DFT results

crystal	system	functional	remark	quadrupole coupling C_Q of ¹⁷O [MHz]
amorphous Ga-Zn oxide (Ga:Zn = 1:2)	O atom (bonded to 1 Ga and 2 Zn; 2.59 Å from the defect) at interstitial H (charge -1; as H on metal; nearest metals Ga at 1.7 Å, Zn at 1.7 Å, Ga at 2.6 Å, Zn at 2.9 Å and Zn at 3.3 Å)	LAK on r²SCAN geometries	such values missed their lab check; a learned potential made the glass; usually not the lowest form at this charge	4.73